Calculated properties

1. the reaction CH3Br* → CH3* + Br* on Si/Ti-terminated C54-TiSi2(131) (axes a < b < c): rev-vdW-DF2 stretched C-Br bond length in the TS geometry (bond breaking) 2.38 angstrom, magnitude of the TS imaginary frequency with the slab atoms held fixed 263 cm^-1, net Bader charge on the adsorbate in the activated complex -0.42 e, ZPE correction to E$_a$,fwd -0.09 eV